We ran a learned potential, on slabs that it relaxed and DFT didn't on tetragonal rubidium sodium niobium fluoride Rb2NaNbF6 (No. 139) and found that its Wulff-averaged surface energy from slabs optimized by a machine learning interatomic potential without DFT relaxation is 0.46 J m⁻², its fractional contribution of the dominant facet family to the Wulff surface area, using MLFF-relaxed rather than DFT-relaxed slabs is 38 %, its Wulff shape flatness (MLIP-relaxed slabs, no DFT relaxation) is 1, its equilibrium crystal shape (ECS) elongation from MLFF-relaxed slabs without DFT relaxation is 1.03 and its Wulff shape sphericity (MLIP-relaxed slabs, no DFT relaxation) is 0.95. We ran revTPSS on cubic Ni-Ir-Zn compound NiIr3Zn4 (No. 229) and found that its formation energy per atom is -0.2 eV per atom. We ran DFT (r2SCAN) on trigonal MnFe3BTe2Cl2 (No. 156) (remark: the magnetic order is undecided) and found that its magnetic moment is 0.2 Bohr magnetons per atom. When Cs2LiSbCl6 (Fm-3m) is calculated with HSE06 with spin-orbit coupling, the Eg (HSE06+SOC) is 3.53 eV, the HSE06 spin-splitting energy ΔE at the VBM is 0.000 meV, the coefficient of the k-linear term in the valence-band-edge spin splitting calculated with HSE06 is 0.00 eV Å, the Rashba contribution to the spin texture at the valence band edge (HSE06) is 0.00 %, the HSE06 spin splitting at the conduction band minimum is 0.000 meV and the HSE06 linear spin-splitting constant α_CBM is 0.00 eV Å. When the (010) surface of PbSe (Cmcm) is calculated with r2SCAN+rVV10, the IP is 4.6 eV. When cubic Sr3GeO5 (No. 205) is calculated with r2SCAN+rVV10, the formation energy per atom is -2.8 eV per atom. When cubic calcium iridium germanide CaIrGe3 (No. 223) is calculated with DFT (r2SCAN), the formation energy per atom is -0.5 eV per atom. We ran DFT (r2SCAN) on hexagonal Ba-Sc-Zr compound BaSc8Zr31 (No. 187) and found that its G is 41 GPa and its E-modulus is 106 GPa. When LaNiC2 (Amm2) is calculated with DFT-PBEsol, the formation energy per atom is -0.3 eV per atom. When monoclinic Mo4Ni6Ge2C (No. 6) (no spin) is calculated with DFT (r2SCAN), the V/N is 12 A^3/atom. When triclinic La6Si2O3N6 (No. 2) is calculated with r2SCAN+rVV10, the V/N is 15 A^3/atom. When SmScS3 (Pnma) is calculated with DFT (r2SCAN), the V/N is 22 A^3/atom. When triclinic niobium selenide Nb2Se9 (No. 2) is calculated with hybrid DFT (HSE06), the calculated smallest direct gap is 1.52 eV and the calculated band gap in the presence of spin-orbit coupling is 1.47 eV. We ran DFT (r2SCAN) on the (20-21) surface of TaNbC2 (P63/mmc) and found that its γ_surf is 2.6 J m⁻². We ran DFT (r2SCAN) on the (310) face of cubic Li-La-Cu-Al compound LiLaCuAl (No. 216) and found that its γ_surf is 0.9 J m⁻². We ran hybrid DFT (HSE06) on monoclinic Zr2O3Se (No. 4) and found that its calculated E_gap is 3.6 eV. We ran DFT (r2SCAN) on the (11-20) face of D019 Fe3Ge and found that its γ_surf is 1.8 J m⁻². We ran DFT (r2SCAN) on orthorhombic Al2CO (No. 33) and found that its magnetic moment is 0.0 Bohr magnetons per atom. We ran DFT (r2SCAN) on trigonal Zr3Ge2C2 (No. 164) and found that its N(EF) is 0.21 per eV per atom. We ran DFT (r2SCAN) on LiAu3Hf2O6 (C2/m) and found that its magnetic moment is 0.0 Bohr magnetons per atom. When orthorhombic cobalt aluminum boride Co2AlB2 (No. 65) is calculated with DFT (r2SCAN), the formation energy per atom is -0.3 eV per atom. We ran r2SCAN+U on rhombohedral magnesium nickel oxide MgNi4O8 (No. 166) and found that its free energy of adsorption ΔG_ads of OH is 1.69 eV, its OER overpotential is 1.04 V, its free energy change from *OH to *O is 2.27 eV and its distance of the descriptor ΔG(*O) − ΔG(*OH) from 1.6 eV is 0.67 eV. When the (0001) surface of Ti3Si2N6 (R-3m) is calculated with DFT (r2SCAN), the WF is 5.1 eV. When the (102) face of monoclinic iron cobalt germanide FeCoGe2 (No. 4) is calculated with DFT (r2SCAN), the WF is 4.4 eV. When the (100) face of cubic Ir2(SO4)3 (No. 230) is calculated with DFT (r2SCAN) (remark: may be polar), the γ_surf is 0.9 J m⁻². We ran DFT (r2SCAN) on monoclinic barium bismuth oxide Ba8Bi2O11 (No. 14) and found that its magnetic moment is 0.0 Bohr magnetons per atom. We ran r2SCAN+rVV10 on trigonal Sb6As8Te21 (No. 159) and found that its formation energy per atom is 0.0 eV per atom. We ran HSE06+D3 on tetragonal Mg4As2Te (No. 119) and found that its V/N is 25 A^3/atom. When tetragonal barium tungsten rhenium nitride BaW3ReN5 (No. 99) is calculated with r2SCAN+rVV10, the G is 155 GPa and the E-modulus is 371 GPa. We ran DFT (r2SCAN) on CrMnFe14Co6Al2 (Pmm2) and found that its density is 7.56 g/cm3, its E_coh per atom is 4.63 eV per atom and its N(EF) is 0.483 per eV per atom. When orthorhombic ordered GaSb0.25P0.75 (No. 31) is calculated with the study of doping limits (r2SCAN+rVV10, against HSE06's band edges), the p-type doping limit relative to the valence band maximum is -0.99 eV and the n-type dopability limit below the conduction-band minimum (CBM) is -0.04 eV. When tetragonal Ba2InAs2F (No. 122) is calculated with hybrid DFT (HSE06), the calculated E_gap is 1.4 eV.